Calculations on GaSnTe2 (1 1 0) (P4/mmm, #123) (slab thickness = 12.2 Å) with rev-vdW-DF2 (remark: doubtful: it includes the strain energy of another functional's geometry) yield a γ_surf of 0.29 J/m^2.
With DFT (r2SCAN), we obtain for a Ca_La center in lanthanum hexaboride (LaB6) (Pm-3m, #221) (substituted fraction x = 1/8) a substitution energy E_sub of 1.12 eV.
Calculations on Sb substituting for Si in LaAu2Si2 (I4/mmm) (under -1% of biaxial strain in the (001) plane, 1 in 10) with DFT-PBEsol yield a substitution energy E_sub of 0.65 eV.
Calculations on tetragonal barium dioxide with hybrid DFT (HSE06) yield a computed largest eigenvalue gap in the neighborhood of the Fermi level of 3.857 eV and a computed E_LUMO − E_HOMO of 3.857 eV.
Calculations on C substituting for N (next to 3 Sn) in Sn3Ge3N8 (P-6) (1 in 16) with DFT-PBEsol (remark: doubtful) yield a net magnetic moment of the simulation cell (spin only) of 0.500 Bohr magnetons and a maximum local spin moment of 0.225 Bohr magnetons.
Calculations on C3Hf5N3Zr (Cm, #8) with MACE-MPA-0 (machine-learned potential) yield a formation energy of -1.33 eV per atom.
With r²SCAN+D3(BJ), we obtain for a neutral Sr vacancy in Sr2ZrTiO6 (I4/m) (40-atom cell) (remark: doubtful) a net magnetic moment of the simulation cell (spin only) of 1.991 Bohr magnetons.
Calculations on Al3AsInSb3 (11-20) (R3m, #160) (slab thickness = 13.0 Å) with rev-vdW-DF2 yield a computed lowest direct bandgap of 0.370 eV.